When the aqueous conversion of [Cu(C3H2O4)(OH)(H2O)2]⁻ (square pyramidal, doublet, ligand bound by 2 carboxyl O) to [Cu(C3H2O4)(OH)(H2O)]⁻ (square planar, doublet, ligand bound by 2 carboxyl O) (balanced by liquid water; ligand, in any protonation state: malonate) is calculated with LC-ωPBE-D3(BJ)/SMD//B3LYP-D4 with no outer waters (remark: not checked against measurements), the standard ΔG at 25 °C is -6.4 kJ mol⁻¹. We ran LC-ωPBE-D3(BJ)/SMD//B3LYP-D4 with no outer waters on the aqueous conversion of [Sb(C6H4O2)(OH)(H2O)] (seesaw, singlet, ligand bound by 2 phenolic O) to [Sb(C6H4O2)(OH)] (trigonal pyramidal, singlet, ligand bound by 2 phenolic O) (balanced by liquid water; ligand, in any protonation state: catecholate) (remark: not checked against measurements) and found that its standard ΔG at 25 °C is -6.7 kJ mol⁻¹.